Calculated properties

Q: What does LDA give for SiGe2N4 (P21/m)?
A: The average electron effective mass is 0.41 m_e.

Q: What does PBEsol give for rhombohedral AlInGa₂O₆ (R3)?
A: The average electron effective mass is 0.25 m_e.

Task: estimate the PBEsol result for ScCdInO4 (R3m).
Answer: average electron effective mass 0.25 m_e

Task: estimate the PBEsol result for cubic GaF₃ (gallium fluoride) (Pm-3m).
Answer: average electron effective mass 0.37 m_e

Q: What does r²SCAN+D3(BJ) give for a free-standing 2D crystal of orthorhombic In₂TeSe (Pmn2₁) (1L nanosheet)?
A: The average electron effective mass is 0.20 m_e.

Q: What does LDA give for Ge6Se7S5 (P1)?
A: The average electron effective mass is 0.98 m_e.

Task: estimate the r²SCAN+D3(BJ) result for orthorhombic SnGeCSiO₈ (Imm2).
Answer: average electron effective mass 0.39 m_e

Q: What does rev-vdW-DF2 give for 1T-germanium diiodide?
A: The average electron effective mass is 0.28 m_e.